Simulation summary

Task: estimate the r2SCAN result for Cu1 Ga4 Rh1 Y2 [Amm2, orthorhombic].
Answer: unscreened plasma energy of free electrons 3.78 eV, least unscreened plasma energy over polarisations 2.97 eV, lowest plasmon 14.36 eV, plasmonic quality −ε1/ε2 at 633 nm 0.06, sunlight absorbed by an opaque piece 44 % and daylight through a 10 nm film 26 %

Task: estimate the r2SCAN result for Ag5 Sb1 [C2/m, monoclinic].
Answer: unscreened plasma energy of free electrons 5.91 eV, least unscreened plasma energy over polarisations 5.08 eV, plasmonic quality −ε1/ε2 at 633 nm 0.52, sunlight absorbed by an opaque piece 31 %, daylight through a 10 nm film 22 % and width of hyperbolic range 0.00 eV